- HfTaO4 (P-421m): TPSS (remark: doubtful: it includes the strain energy of another functional's geometry) formation energy from the elements -3.0 eV/atom
- trigonal Zr3Ta2AlC2 (P3m1): PET-OMat-S (machine-learned potential) bulk modulus B 135 GPa